DFT results

formula, space group, functional, E_f [eV atom⁻¹]
TiNH, F-43m, BLYP, -1.04